Computed values

| Compound | Symmetry | Case | Method | Remark | Result |
|---|---|---|---|---|---|
| As1 Ga1 | F-43m | ordered alloy with aluminum at a site fraction x = 1/4 on the gallium sublattice, neutral Ga3AlAs4 cell of symmetry P-43m, in tension along [111], other stresses relaxed | r2SCAN meta-GGA | - | transverse strain (perpendicular to the load and to [1-10], at 1% tensile strain) -0.2 %; transverse strain (perpendicular to the load and to [1-10], at 2.5% tensile strain) -0.4 %; transverse strain (perpendicular to the load and to [1-10], at 5% tensile strain) -0.8 %; transverse strain (perpendicular to the load and to [1-10], at 7.5% tensile strain) -1.0 %; transverse strain (perpendicular to the load and to [1-10], at 10% tensile strain) -1.2 %; transverse strain (perpendicular to the load and to [1-10], at 12.5% tensile strain) -1.4 % |
| RuAl | Pm-3m | in tension along [110], other stresses relaxed | r2SCAN meta-GGA | run without spin, though a magnetic state lies lower at the highest stress | transverse strain (along [001], at 1% tensile strain) -0.4 %; transverse strain (along [001], at 2.5% tensile strain) -0.9 %; transverse strain (along [001], at 5% tensile strain) -1.7 %; transverse strain (along [001], at 7.5% tensile strain) -2.3 %; transverse strain (along [001], at 10% tensile strain) -2.7 %; transverse strain (along [001], at 12.5% tensile strain) -3.0 % |
| Al2 O3 | R-3c | corundum-type structure, in compression along [10-10], other stresses relaxed | r2SCAN meta-GGA | - | transverse strain (along [-12-10], at 0.8% compressive strain) 0.2 %; transverse strain (along [-12-10], at 2% compressive strain) 0.6 %; transverse strain (along [-12-10], at 4% compressive strain) 1.2 %; transverse strain (along [-12-10], at 6% compressive strain) 1.7 %; transverse strain (along [-12-10], at 8% compressive strain) 2.2 %; transverse strain (along [-12-10], at 10% compressive strain) 2.7 % |
| N4 Si3 | P6_3/m | β-Si3N4-type structure, in compression along [2-1-10], other stresses relaxed | r2SCAN meta-GGA | - | transverse strain (perpendicular to the load and to [0001], at 0.8% compressive strain) 0.3 %; transverse strain (perpendicular to the load and to [0001], at 2% compressive strain) 0.8 %; transverse strain (perpendicular to the load and to [0001], at 4% compressive strain) 1.7 %; transverse strain (perpendicular to the load and to [0001], at 6% compressive strain) 2.5 %; transverse strain (perpendicular to the load and to [0001], at 8% compressive strain) 3.3 %; transverse strain (perpendicular to the load and to [0001], at 10% compressive strain) 4.0 % |
| Ru1 Si1 | Pm-3m | in tension along [111], other stresses relaxed | r2SCAN meta-GGA | past the first instability in r2SCAN | transverse strain (perpendicular to the load and to [1-10], at 25% tensile strain) -6.2 %; transverse strain (perpendicular to the load and to [1-10], at 27.5% tensile strain) -6.7 %; transverse strain (perpendicular to the load and to [1-10], at 30% tensile strain) -7.2 %; transverse strain (perpendicular to the load and to [1-10], at 32.5% tensile strain) -7.7 % |
| AlAs | F-43m | in tension along [100], other stresses relaxed | r2SCAN meta-GGA | - | transverse strain (along [010], at 30% tensile strain) -4.9 %; transverse strain (along [010], at 32.5% tensile strain) -5.2 %; transverse strain (along [010], at 35% tensile strain) -5.8 %; transverse strain (along [010], at 37.5% tensile strain) -6.6 % |
| CoSi2 | Fm-3m | fluorite-type structure, under a constant hydrostatic pressure of 4 GPa, in tension along [111], other stresses relaxed, stress and strain counted from the hydrostatic state | r2SCAN meta-GGA | - | transverse strain (perpendicular to the load and to [1-10], at 1% tensile strain) -0.3 %; transverse strain (perpendicular to the load and to [1-10], at 2.5% tensile strain) -0.7 %; transverse strain (perpendicular to the load and to [1-10], at 5% tensile strain) -1.5 %; transverse strain (perpendicular to the load and to [1-10], at 7.5% tensile strain) -2.3 %; transverse strain (perpendicular to the load and to [1-10], at 8.8% tensile strain) -2.7 % |
| C1 Si1 | F-43m | in tension along [110], other stresses relaxed | r2SCAN meta-GGA | - | transverse strain (perpendicular to the load and to [001], at 15% tensile strain) 0.8 %; transverse strain (perpendicular to the load and to [001], at 17.5% tensile strain) 0.9 %; transverse strain (perpendicular to the load and to [001], at 20% tensile strain) 1.0 %; transverse strain (perpendicular to the load and to [001], at 22.5% tensile strain) 1.1 %; transverse strain (perpendicular to the load and to [001], at 25% tensile strain) 1.1 %; transverse strain (perpendicular to the load and to [001], at 27.5% tensile strain) 1.0 % |
| Si | Fd-3m | ordered alloy with boron at a site fraction x = 1/32 on the silicon sublattice, neutral Si31B cell of symmetry I-43m, in tension along [111], other stresses relaxed | r2SCAN meta-GGA | - | transverse strain (perpendicular to the load and to [1-10], at 15% tensile strain) -1.7 %; transverse strain (perpendicular to the load and to [1-10], at 16.2% tensile strain) -1.8 %; transverse strain (perpendicular to the load and to [1-10], at 16.9% tensile strain) -1.8 % |
| Al2 Au1 | Fm-3m | fluorite-type structure, in tension along [111], other stresses relaxed | r2SCAN meta-GGA | - | transverse strain (perpendicular to the load and to [1-10], at 1% tensile strain) -0.3 %; transverse strain (perpendicular to the load and to [1-10], at 2.5% tensile strain) -0.8 %; transverse strain (perpendicular to the load and to [1-10], at 5% tensile strain) -1.5 %; transverse strain (perpendicular to the load and to [1-10], at 7.5% tensile strain) -2.1 %; transverse strain (perpendicular to the load and to [1-10], at 10% tensile strain) -2.7 %; transverse strain (perpendicular to the load and to [1-10], at 12.5% tensile strain) -3.3 % |
| AlN | P63mc | ordered alloy with Sc on 1 of 4 Al sites, wurtzite structure, neutral Al3ScN4 cell of symmetry P3m1, Sc fills whole (0001) planes, in tension along [0001], other stresses relaxed | r2SCAN meta-GGA | - | transverse strain (perpendicular to the load and to [2-1-10], at 15% tensile strain) -2.0 %; transverse strain (perpendicular to the load and to [2-1-10], at 16.5% tensile strain) -2.0 %; transverse strain (perpendicular to the load and to [2-1-10], at 17.5% tensile strain) -2.0 %; transverse strain (perpendicular to the load and to [2-1-10], at 18.8% tensile strain) -1.9 %; transverse strain (perpendicular to the load and to [2-1-10], at 20% tensile strain) -1.6 % |
| As1 B1 | F-43m | in tension along [110], other stresses relaxed | r2SCAN meta-GGA | - | transverse strain (along [001], at 30% tensile strain) -9.5 % |
| Si2 W1 | I4/mmm | C11b structure, under a constant hydrostatic tension of 2 GPa, in tension along [001], other stresses relaxed, stress and strain counted from the hydrostatic state | r2SCAN meta-GGA | - | transverse strain (perpendicular to the load and to [100], at 1% tensile strain) -0.2 %; transverse strain (perpendicular to the load and to [100], at 2.5% tensile strain) -0.4 %; transverse strain (perpendicular to the load and to [100], at 5% tensile strain) -0.8 %; transverse strain (perpendicular to the load and to [100], at 7.5% tensile strain) -1.2 % |
| TiN | Fm-3m | under a constant hydrostatic pressure of 8 GPa, in tension along [100], other stresses relaxed, stress and strain counted from the hydrostatic state | r2SCAN meta-GGA | - | transverse strain (perpendicular to the load and to [010], at 1% tensile strain) -0.2 %; transverse strain (perpendicular to the load and to [010], at 2.5% tensile strain) -0.4 %; transverse strain (perpendicular to the load and to [010], at 5% tensile strain) -0.8 %; transverse strain (perpendicular to the load and to [010], at 7.5% tensile strain) -1.1 % |
| Al | Fm-3m | under a constant hydrostatic pressure of 8 GPa, in tension along [111], other stresses relaxed, stress and strain counted from the hydrostatic state | r2SCAN meta-GGA | past the first instability in r2SCAN | transverse strain (along [1-10], at 35% tensile strain) -4.0 % |
| Ir | Fm-3m | in compression along [110], other stresses relaxed | r2SCAN meta-GGA | past the first instability in r2SCAN | transverse strain (perpendicular to the load and to [001], at 12% compressive strain) 1.3 %; transverse strain (perpendicular to the load and to [001], at 14% compressive strain) 1.6 %; transverse strain (perpendicular to the load and to [001], at 16% compressive strain) 1.6 %; transverse strain (perpendicular to the load and to [001], at 17.4% compressive strain) 1.6 %; transverse strain (perpendicular to the load and to [001], at 18% compressive strain) 1.9 %; transverse strain (perpendicular to the load and to [001], at 18.5% compressive strain) 2.2 % |
| Ga1 P1 | F-43m | in tension along [100], other stresses relaxed | r2SCAN meta-GGA | - | transverse strain (along [010], at 15% tensile strain) -3.2 %; transverse strain (along [010], at 17.5% tensile strain) -3.5 %; transverse strain (along [010], at 20% tensile strain) -3.7 %; transverse strain (along [010], at 22.5% tensile strain) -3.9 %; transverse strain (along [010], at 25% tensile strain) -4.0 %; transverse strain (along [010], at 27.5% tensile strain) -4.2 % |
| In1 Sb1 | F-43m | in tension along [111], other stresses relaxed | r2SCAN meta-GGA | - | transverse strain (along [1-10], at 15% tensile strain) -2.0 %; transverse strain (along [1-10], at 17.5% tensile strain) -2.0 %; transverse strain (along [1-10], at 18.8% tensile strain) -2.0 %; transverse strain (along [1-10], at 20% tensile strain) -1.9 % |
| Ge | Fd-3m | ordered alloy with tin at a site fraction x = 1/2 on the germanium sublattice, neutral GeSn cell of symmetry F-43m, in tension along [111], other stresses relaxed | r2SCAN meta-GGA | - | transverse strain (along [1-10], at 15% tensile strain) -1.7 %; transverse strain (along [1-10], at 17.5% tensile strain) -2.0 %; transverse strain (along [1-10], at 20% tensile strain) -2.3 %; transverse strain (along [1-10], at 22.5% tensile strain) -2.5 % |
| Ga1 N1 | P6_3mc | ordered alloy with indium at a site fraction x = 1/6 on the gallium sublattice, wurtzite structure, neutral Ga5InN6 cell of symmetry P31m, in tension along [0001], other stresses relaxed | r2SCAN meta-GGA | - | transverse strain (along [2-1-10], at 13.8% tensile strain) -1.5 %; transverse strain (along [2-1-10], at 15% tensile strain) -1.4 % |
| Li1 O3 Ta1 | R3c | LiNbO3-type structure, in tension along [2-1-10], other stresses relaxed | r2SCAN meta-GGA | - | transverse strain (perpendicular to the load and to [01-10], at 10% tensile strain) -1.5 %; transverse strain (perpendicular to the load and to [01-10], at 12.5% tensile strain) -1.6 %; transverse strain (perpendicular to the load and to [01-10], at 15% tensile strain) -1.8 % |
| MoSi2 | I4/mmm | C11b structure, in compression along [100], other stresses relaxed | r2SCAN meta-GGA | past the first instability in r2SCAN | transverse strain (perpendicular to the load and to [010], at 17% compressive strain) 1.5 %; transverse strain (perpendicular to the load and to [010], at 18% compressive strain) 1.4 % |
| Mo | Im-3m | in compression along [111], other stresses relaxed | r2SCAN meta-GGA | past the first instability in r2SCAN | transverse strain (perpendicular to the load and to [1-10], at 24% compressive strain) 10.6 %; transverse strain (perpendicular to the load and to [1-10], at 26% compressive strain) 12.0 %; transverse strain (perpendicular to the load and to [1-10], at 28% compressive strain) 14.0 %; transverse strain (perpendicular to the load and to [1-10], at 30% compressive strain) 16.0 % |
| O2 Si1 | P3_121 | α-quartz structure, in tension along [2-1-10], other stresses relaxed | r2SCAN meta-GGA | past the first instability in r2SCAN | transverse strain (perpendicular to the load and to [01-10], at 35% tensile strain) -14.0 %; transverse strain (perpendicular to the load and to [01-10], at 36.2% tensile strain) -14.5 % |
| C | Fd-3m | in compression along [100], other stresses relaxed | r2SCAN meta-GGA | - | transverse strain (perpendicular to the load and to [010], at 12% compressive strain) 2.1 %; transverse strain (perpendicular to the load and to [010], at 14% compressive strain) 2.7 %; transverse strain (perpendicular to the load and to [010], at 16% compressive strain) 3.3 %; transverse strain (perpendicular to the load and to [010], at 18% compressive strain) 4.2 %; transverse strain (perpendicular to the load and to [010], at 20% compressive strain) 5.1 %; transverse strain (perpendicular to the load and to [010], at 22% compressive strain) 6.1 % |
| Co | P6_3/mmc | under a constant hydrostatic tension of 2 GPa, in tension along [2-1-10], other stresses relaxed, stress and strain counted from the hydrostatic state | DFT (PBEsol) | - | transverse strain (perpendicular to the load and to [0001], at 1% tensile strain) -0.4 %; transverse strain (perpendicular to the load and to [0001], at 2.5% tensile strain) -1.0 %; transverse strain (perpendicular to the load and to [0001], at 5% tensile strain) -2.1 %; transverse strain (perpendicular to the load and to [0001], at 6.2% tensile strain) -2.7 %; transverse strain (perpendicular to the load and to [0001], at 7.5% tensile strain) -3.3 %; transverse strain (perpendicular to the load and to [0001], at 8.4% tensile strain) -3.7 % |
| Al1 Ni1 | Pm-3m | under a constant hydrostatic pressure of 4 GPa, in tension along [111], other stresses relaxed, stress and strain counted from the hydrostatic state | r2SCAN meta-GGA | - | transverse strain (perpendicular to the load and to [1-10], at 1% tensile strain) -0.2 %; transverse strain (perpendicular to the load and to [1-10], at 2.5% tensile strain) -0.5 %; transverse strain (perpendicular to the load and to [1-10], at 5% tensile strain) -1.0 %; transverse strain (perpendicular to the load and to [1-10], at 7.5% tensile strain) -1.5 %; transverse strain (perpendicular to the load and to [1-10], at 10% tensile strain) -2.0 %; transverse strain (perpendicular to the load and to [1-10], at 12.5% tensile strain) -2.5 % |